SnFe₈Hf₃ [R3m, no. 160]
functional: r2SCAN meta-GGA
formation enthalpy: -0.20 eV per atom

Sc3TiNi8 [R3m]
functional: r2SCAN meta-GGA
ε2^inter(0.5 eV): 111
ε2^inter(0.75 eV): 67
ε2^inter(1 eV): 51
ε2^inter(1.25 eV): 50
ε2^inter(1.5 eV): 48
ε2^inter(2 eV): 20

PdMoP₂ [P6₃/mmc, no. 194]
functional: r2SCAN meta-GGA
Re εr at 633 nm wavelength: 11
ε2 at 633 nm: 22

TaV5Mo4 [P4/mmm]
functional: r2SCAN meta-GGA
remark: metallic, and in good metals electrons carry most of the heat
B/G: 4.80
longitudinal speed of sound: 5.56 km s⁻¹
shear-wave speed cs: 2.25 km s⁻¹
mean acoustic wave velocity: 2.54 km s⁻¹
T_Debye: 310 K
minimum phonon thermal conductivity: 0.94 W m-1 K-1

Ni₂Y₂Ge₃ [Cmcm, no. 63]
functional: r2SCAN meta-GGA
volume: 17.5 Å3/atom

ZnPt₆Ni₅ [Cmmm, no. 65]
functional: r2SCAN meta-GGA
nickel 3d density of states at the Fermi energy per eV per nickel atom: 1.12
platinum 5d density of states at the Fermi energy per eV per platinum atom: 0.50
zinc 3d density of states at the Fermi energy per eV per zinc atom: 0.015

Sc₂La₂SrO₇ [I4/mmm, no. 139]
functional: r2SCAN meta-GGA
electron effective mass m*: 1.10 m_e

SnZrHf₂ [P4/mmm, no. 123]
functional: r2SCAN meta-GGA
plasma frequency ωp: 3.73 eV
root-mean-square Fermi velocity: 3.80 ×10⁵ m/s
ρ·λ: 14.4 ×10⁻¹⁶ Ω m²
plasma frequency along the direction where it is lowest: 3.60 eV
maximum plasma frequency: 3.79 eV
ρ × λ (best axis): 14.3 ×10⁻¹⁶ Ω m²

AlRh₃Mg₂ [Cmmm, no. 65]
functional: r2SCAN meta-GGA
number of electrons in occupied 4d states per Rh atom: 8.7
DOS-weighted average of E − EF over occupied Rh 4d states: -2.07 eV
number of electrons in occupied 3p states per Al atom: 2.2
DOS-weighted average of E − EF over occupied Al 3p states: -3.41 eV

RbSnSe2S [P-1]
functional: r2SCAN+rVV10
electron DOS mass mde: 0.67 m_e
conduction band effective density of states Nc at 300 K: 1.4e+19 cm⁻³
CB1–CB2 separation: 0.90 eV
hole effective mass mp*: 1.4 m_e
hole density-of-states effective mass: 1.9 m_e
Nv at 300 K: 6.4e+19 cm⁻³

Ga₂Mg₈Ge [C2/m, no. 12]
functional: r2SCAN meta-GGA
remark: metallic, and in good metals electrons carry most of the heat
B/G: 2.28
longitudinal speed of sound: 4.97 km s⁻¹
shear-wave speed cs: 2.62 km s⁻¹
mean acoustic wave velocity: 2.93 km s⁻¹
T_Debye: 316 K
minimum phonon thermal conductivity: 0.75 W m-1 K-1

La2Pd4Pt2B [I4/mmm]
functional: r2SCAN meta-GGA
calculated energy gap: 0.00 eV